[HSE] BaNiSn3 (space group I4mm, #107), using the SrNiSn3 cell parameters: density of states within about 0.2 eV of the Fermi level = 0.297 states/eV per atom